| Crystal | Space group | Case | Method | Work function [eV] |
|---|---|---|---|---|
| Cu₄Ni₄Zn | #139 | (001) facet, 7.1 Å thick layer | r2SCAN | 4.81 |
| HgSnBi2 | R-3m | (11-20) surface, 6.6 Å film | PBEsol | 3.97 |
| Ir2Co2NiAl5 | P2/m | (110) surface, 5.3 Å film | PBEsol | 4.54 |
| AsFeMn | #189 | (10-10) facet, 10.7 Å thick layer | HISS | 4.15 |
| Al₃Pt₂Rh | - | (110) surface slab, about 8 Å thick, with copper in place of the outermost aluminum | PBEsol | 4.92 |
| AuCuSi₂Sr | #119 | (100) facet, 6.4 Å thick layer | HSE06 | 3.84 |
| AuNa₂Rb₃Sb₂ | #166 | (10-10) facet, 8.3 Å thick layer | r2SCAN | 2.63 |
| MoN₄Ti₄ | #87 | (101) facet, 10.7 Å thick layer | WC | 2.52 |